Bi2S4Sr (R-3m) | r2SCAN+rVV10 | V/N 26.5 Å³ per atom
CaMgOS (Pca21), (100) surface, ending in Mg over O, from the bulk band edges | r2SCAN meta-GGA | electron affinity χ 1.72 eV
Mg2O8Pt3 (C2/m), magnesium self-interstitial | r2SCAN with HSE06 band edges (remark: further charges may be stable) | E(2+/+) - E_VBM 1.38 eV | E_CBM - E(2+/+) 1.66 eV
O8RuTi3 (101) (Immm), top layer a half layer of O, then a half layer of RuO2, a half layer of O and Ti | r2SCAN meta-GGA | magnetic moment within the atomic spheres of the uppermost Ru atoms 1.08 Bohr magnetons